We ran DFT-r2SCAN on monoclinic Ti$_{3}$Ni$_{2}$Ga$_{4}$ [C2/m, monoclinic] and found that its V$_{zz}$(Ni) is 1.68 ×10²¹ V/m², its η$_{Q}$(Ni) is 0.33, its magnitude of C$_{Q}$(Ni) is 6.57 MHz and its position of the highest-frequency peak in the nickel NQR spectrum is 3.34 MHz.
We ran DFT-r2SCAN on hexagonal Y$_{2}$Ru$_{3}$Al [P6$_{3}$/mmc, hexagonal] and found that its V$_{zz}$(Al) is -2.00 ×10²¹ V/m², its η$_{Q}$(Al) is 0.00, its magnitude of C$_{Q}$(Al) is 7.09 MHz and its position of the highest-frequency peak in the aluminum NQR spectrum is 2.13 MHz.
When tetragonal Gd$_{2}$Sc$_{2}$Tl$_{2}$O [I4/mmm, tetragonal] is calculated with DFT-r2SCAN, the V$_{zz}$(Gd) is 5.75 ×10²¹ V/m², the η$_{Q}$(Gd) is 0.19, the magnitude of C$_{Q}$(Gd) is 177 MHz, the position of the highest-frequency peak in the gadolinium NQR spectrum is 88.8 MHz, the V$_{zz}$(Sc) is -1.63 ×10²¹ V/m² and the η$_{Q}$(Sc) is 0.43.
We ran DFT-r2SCAN on Li2TlNbS4 [I-42m] and found that its V$_{zz}$(Li) is 0.153 ×10²¹ V/m², its η$_{Q}$(Li) is 0.00, its magnitude of C$_{Q}$(Li) is 0.148 MHz, its position of the highest-frequency peak in the lithium NQR spectrum is 0.074 MHz, its V$_{zz}$(Tl) is 4.26 ×10²¹ V/m² and its η$_{Q}$(Tl) is 0.00.
We ran DFT-r2SCAN on Sr2(CN2)Br2 [C2/m] and found that its V$_{zz}$(Sr) is 2.58 ×10²¹ V/m², its η$_{Q}$(Sr) is 0.78, its magnitude of C$_{Q}$(Sr) is 19.1 MHz, its position of the highest-frequency peak in the strontium NQR spectrum is 3.01 MHz, its V$_{zz}$(C) is -4.21 ×10²¹ V/m² and its η$_{Q}$(C) is 0.05.
We ran DFT-r2SCAN on trigonal Sm$_{2}$CF$_{2}$ [P$\bar{3}$m1, trigonal] and found that its V$_{zz}$(C) is -0.041 ×10²¹ V/m², its η$_{Q}$(C) is 0.00, its V$_{zz}$(F) is 0.38 ×10²¹ V/m² and its η$_{Q}$(F) is 0.00.
We ran DFT-r2SCAN on monoclinic Fe$_{2}$IrPd$_{2}$Pt$_{2}$ [C2/m, monoclinic] and found that its V$_{zz}$(Fe) is 0.57 ×10²¹ V/m², its η$_{Q}$(Fe) is 0.59, its V$_{zz}$(Pd) is 2.93 ×10²¹ V/m², its η$_{Q}$(Pd) is 0.95, its magnitude of C$_{Q}$(Pd) is 46.7 MHz and its position of the highest-frequency peak in the palladium NQR spectrum is 12.5 MHz.
We ran DFT-r2SCAN on Mg3Rh2Ag [P4/mmm] and found that its V$_{zz}$(Rh) is 1.64 ×10²¹ V/m², its η$_{Q}$(Rh) is 0.00, its V$_{zz}$(Ag) is -7.51 ×10²¹ V/m² and its η$_{Q}$(Ag) is 0.00.
When tetragonal BaPd$_{2}$P$_{2}$ [P4/mmm, tetragonal] is calculated with DFT-r2SCAN, the V$_{zz}$(Ba) is -5.85 ×10²¹ V/m², the η$_{Q}$(Ba) is 0.00, the magnitude of C$_{Q}$(Ba) is 33.4 MHz, the position of the highest-frequency peak in the barium NQR spectrum is 16.7 MHz, the V$_{zz}$(P) is 3.75 ×10²¹ V/m² and the η$_{Q}$(P) is 0.00.
When triclinic C$_{16}$H$_{13}$FO$_{3}$S [P$\bar{1}$, triclinic] is calculated with r2SCAN+rVV10, the V$_{zz}$(S) is 1.68 ×10²¹ V/m², the η$_{Q}$(S) is 0.44, the magnitude of C$_{Q}$(S) is 2.81 MHz, the position of the highest-frequency peak in the sulfur NQR spectrum is 1.45 MHz, the V$_{zz}$(F) is 27.4 ×10²¹ V/m² and the η$_{Q}$(F) is 0.15.
When triclinic Pd$_{13}$Te$_{2}$ [P$\bar{1}$, triclinic] is calculated with DFT-r2SCAN, the V$_{zz}$(Te) is -5.90 ×10²¹ V/m² and the η$_{Q}$(Te) is 0.61.
When orthorhombic BaYFe$_{2}$O$_{5}$ [Pmma, orthorhombic] is calculated with r2SCAN+U, the V$_{zz}$(Ba) is 7.80 ×10²¹ V/m², the η$_{Q}$(Ba) is 0.24, the magnitude of C$_{Q}$(Ba) is 44.5 MHz, the position of the highest-frequency peak in the barium NQR spectrum is 22.5 MHz, the V$_{zz}$(Y) is -2.05 ×10²¹ V/m² and the η$_{Q}$(Y) is 0.80.
When monoclinic YIn$_{2}$AlSe$_{6}$ [C2/c, monoclinic] is calculated with r2SCAN+rVV10, the V$_{zz}$(Y) is -4.72 ×10²¹ V/m², the η$_{Q}$(Y) is 0.21, the V$_{zz}$(In) is -11.5 ×10²¹ V/m², the η$_{Q}$(In) is 0.52, the magnitude of C$_{Q}$(In) is 214 MHz and the position of the highest-frequency peak in the indium NQR spectrum is 34.9 MHz.
When LiYbSb [Pnma] is calculated with DFT-r2SCAN, the V$_{zz}$(Li) is 0.03 ×10²¹ V/m², the V$_{zz}$(Sb) is 5.07 ×10²¹ V/m², the η$_{Q}$(Sb) is 0.41, the magnitude of C$_{Q}$(Sb) is 66.6 MHz and the position of the highest-frequency peak in the antimony NQR spectrum is 19.4 MHz.
When LiPb2RhO6 [P21/c] is calculated with DFT-r2SCAN, the V$_{zz}$(Rh) is -2.62 ×10²¹ V/m² and the η$_{Q}$(Rh) is 0.93.
We ran r2SCAN+U on triclinic Ba$_{4}$FePu$_{3}$O$_{12}$ [P$\bar{1}$, triclinic] and found that its V$_{zz}$(Fe) is 5.97 ×10²¹ V/m² and its η$_{Q}$(Fe) is 0.67.